Calculated properties

Boltzmann equation in r²SCAN+U gives Dy2MoO6 (dysprosium molybdenum oxide) (C2/c, #15) (temperature: 300) a mean lattice thermal conductivity in r2SCAN+U at 300 K of 2.87 W/(m K), a lattice thermal conductivity in its worst direction at 300 K by the Boltzmann equation in r2SCAN+U of 2.44 W/(m K), a ratio of the best direction's lattice thermal conductivity to the worst's at 300 K by the Boltzmann equation in r2SCAN+U of 1.43, a mean width of the phonons, as a share of their frequency, in r2SCAN+U at 300 K of 2.3 % and a share of the lattice thermal conductivity that is tunnelling between modes at 300 K by the Boltzmann equation in r2SCAN+U of 19.04 %. Boltzmann equation in r²SCAN+U predicts that VO (vanadium oxide) (P6_3/mmc, #194) (temperature: 300) (remark: without scattering by spins) has a mean lattice thermal conductivity in r2SCAN+U at 300 K of 57.0 W/(m K), a lattice thermal conductivity in its worst direction at 300 K by the Boltzmann equation in r2SCAN+U of 55.70 W/(m K) and a ratio of the best direction's lattice thermal conductivity to the worst's at 300 K by the Boltzmann equation in r2SCAN+U of 1.09. Boltzmann equation in r²SCAN+U gives Ca3WO6 (calcium tungsten oxide) (R3, #146) (temperature: 300) a mean lattice thermal conductivity in r2SCAN+U at 300 K of 4.78 W/(m K), a lattice thermal conductivity in its worst direction at 300 K by the Boltzmann equation in r2SCAN+U of 4.01 W/(m K), a ratio of the best direction's lattice thermal conductivity to the worst's at 300 K by the Boltzmann equation in r2SCAN+U of 1.29, a mean width of the phonons, as a share of their frequency, in r2SCAN+U at 300 K of 2.6 % and a share of the lattice thermal conductivity that is tunnelling between modes at 300 K by the Boltzmann equation in r2SCAN+U of 7.46 %. Boltzmann equation in r²SCAN+U predicts that Mo2 O11 P2 (Fmm2, #42) (temperature: 300) has a mean lattice thermal conductivity in r2SCAN+U at 300 K of 2.00 W/(m K), a mean width of the phonons, as a share of their frequency, at 300 K by the Boltzmann equation in r2SCAN+U of 4.41 % and a share of the lattice thermal conductivity that is tunnelling between modes at 300 K by the Boltzmann equation in r2SCAN+U of 35.82 %. Boltzmann equation in r²SCAN+U predicts that Cu3TiTa3O11 (copper titanium tantalum oxide) (R-3c, #167) (temperature: 300) has a mean lattice thermal conductivity in r2SCAN+U at 300 K of 1.72 W/(m K), a lattice thermal conductivity in its worst direction at 300 K by the Boltzmann equation in r2SCAN+U of 1.61 W/(m K), a ratio of the best direction's lattice thermal conductivity to the worst's at 300 K by the Boltzmann equation in r2SCAN+U of 1.20, a mean width of the phonons, as a share of their frequency, in r2SCAN+U at 300 K of 6.3 % and a share of the lattice thermal conductivity that is tunnelling between modes at 300 K by the Boltzmann equation in r2SCAN+U of 44.49 %. Boltzmann equation in r²SCAN+U gives K2Cu2(SeO3)3 (C2/m) (temperature: 300) (remark: without scattering by spins) a mean lattice thermal conductivity in r2SCAN+U at 300 K of 1.44 W/(m K), a lattice thermal conductivity in its worst direction at 300 K by the Boltzmann equation in r2SCAN+U of 0.69 W/(m K) and a ratio of the best direction's lattice thermal conductivity to the worst's at 300 K by the Boltzmann equation in r2SCAN+U of 3.82. Boltzmann equation in r²SCAN+U predicts that Na2PbNiO4 (sodium lead nickel oxide) (P4_122, #91) (temperature: 300) (remark: without scattering by spins) has a mean lattice thermal conductivity in r2SCAN+U at 300 K of 4.79 W/(m K), a lattice thermal conductivity in its worst direction at 300 K by the Boltzmann equation in r2SCAN+U of 4.39 W/(m K) and a ratio of the best direction's lattice thermal conductivity to the worst's at 300 K by the Boltzmann equation in r2SCAN+U of 1.27. Boltzmann equation in r²SCAN+U predicts that MgNiPt2O6 (R3) (temperature: 300) (remark: without scattering by spins) has a mean lattice thermal conductivity in r2SCAN+U at 300 K of 20.9 W/(m K), a lattice thermal conductivity in its worst direction at 300 K by the Boltzmann equation in r2SCAN+U of 14.10 W/(m K) and a ratio of the best direction's lattice thermal conductivity to the worst's at 300 K by the Boltzmann equation in r2SCAN+U of 1.72.